Computed values

1. Rb2BaSn2Te4 (C2/m): PBEsol Debye characteristic temperature from elastic data 138.6 K
2. intermetallic PdAl<sub>2</sub> (No. 225), sheared by +6.75% between the [110] and [001] axes: HSE12 (remark: without LO-TO splitting) maximum zone-center phonon frequency (no LO-TO splitting) 284 cm-1
3. intermetallic HfTi<sub>2</sub>Fe<sub>3</sub>Al<sub>6</sub> (No. 44): HSE06 (remark: doubtful) harmonic mean of the directional hole effective masses 0.546 m_0
4. calcium mercury germanide (Ca<sub>2</sub>HgGe) (No. 225): PBEsol lowest optical phonon frequency at Γ (imaginary shown as negative) 67.33 cm-1
5. Cs<sub>4</sub>SiGeS<sub>6</sub> (No. 8), under an applied pressure of 4 GPa: HSE06 unit-cell parameter a 12.96 Å, unit-cell edge length b 6.842 Å, length of lattice vector c 9.425 Å, crystal density 3.908 g/cm3, ⟨d<sub>NN</sub>⟩ 2.516 Å, shortest Ge–neighbor distance in the first coordination shell 2.139 Å
6. intermetallic CoPdNi<sub>4</sub> (No. 156), ε_[11-20] = -1.2%, uniaxial: HSE06 (remark: doubtful: the cell isn't fully relaxed) N(E) within ~0.2 eV of E<sub>F</sub> 0.357 states/eV per atom, spin polarization P close to the Fermi level -35.19 %, maximum atom-resolved spin moment 2.267 μB, total energy per atom referenced to zero strain 5.149 meV per atom, applied uniaxial stress (σ > 0 for tension) 3.050 GPa
7. Ta<sub>2</sub>Nb<sub>2</sub>CN (No. 164): PET-MAD-S 1.6 (machine-learned potential) volume per atom 13.8 Å^3/atom
8. LaPbO<sub>2</sub>Cl (No. 11): SevenNet-0+D3(BJ) (machine-learned potential) arithmetic mean of the Voigt and Reuss shear moduli 12.19 GPa, E<sub>Hill</sub> 33.14 GPa, ν<sub>VRH</sub> 0.359, v<sub>L</sub> (polycrystal) 2.990 km/s, v<sub>t</sub> (polycrystal) 1.402 km/s, Debye characteristic temperature from elastic data 167.3 K
9. barium indium oxide (Ba<sub>2</sub>In<sub>2</sub>O<sub>5</sub>) (No. 121): RPA@r²SCAN formation energy -2.28 eV/atom
10. intermetallic CaMg<sub>2</sub>Pt<sub>3</sub> (No. 123), cell parameters taken from CaMg<sub>2</sub>Au<sub>3</sub>: r²SCAN lowest optical phonon frequency at Γ (imaginary shown as negative) 51.70 cm-1
11. intermetallic TaV<sub>7</sub>W<sub>2</sub>Cr<sub>2</sub> (No. 107): HSE06 volume per atom 13.6 Å^3/atom
12. zircon-type LuVO<sub>4</sub> (No. 141): r²SCAN lowest optical phonon frequency at Γ (imaginary shown as negative) 96.90 cm-1, direction-averaged optical dielectric constant 4.143, n<sub>avg</sub> (long-wavelength limit, mean over directions) 2.035, optical anisotropy Δn (n<sub>e</sub> − n<sub>o</sub>) 0.179
13. ordered Zr<sub>0.25</sub>Ti<sub>0.75</sub>Zn (No. 99): r²SCAN volume per atom 16.2 Å^3/atom
14. Hg3CdSSeTe2 (Amm2): PET-OMAD-S (machine-learned potential) formation energy -0.23 eV/atom
15. Li<sub>2</sub>Be<sub>2</sub>PAs (No. 187): mTASK harmonic mean of the directional hole effective masses 0.359 m_0
16. C11b Cr<sub>2</sub>Al, ε_[100] = -2%, uniaxial: r²SCAN (remark: without LO-TO splitting) maximum zone-center phonon frequency (no LO-TO splitting) 408 cm-1
17. intermetallic ScRhAu<sub>2</sub> (No. 123), ε_[110] = +3%, uniaxial: MS2 N(E) within ~0.2 eV of E<sub>F</sub> 0.140 states/eV per atom, total energy per atom referenced to zero strain 5.268 meV per atom, applied uniaxial stress (σ > 0 for tension) 3.594 GPa
18. ScCuSe2 (P-3m1): MACE-MPA-0+D3(BJ) (machine-learned potential) formation energy -1.10 eV/atom
19. Ba2IrZnN (P4/mmm), -1% uniaxial strain along [110]: N12 volume per atom 24.7 Å^3/atom
20. MgScAu2Si2 (P-6m2): HSE06 volume per atom 17.5 Å^3/atom
21. ordered In<sub>0.5</sub>Al<sub>0.5</sub>S (No. 15): r²SCAN bulk modulus 22 GPa
22. IrRhCdPb (F-43m): LDA formation energy 0.17 eV/atom
23. cesium rubidium aluminum fluoride (Cs<sub>2</sub>RbAlF<sub>6</sub>) (No. 225): DD-RSH-CAM calculated electronic band gap 13.01 eV
24. intermetallic Hf<sub>2</sub>MoRu (No. 123): PBEsol Debye characteristic temperature from elastic data 322.3 K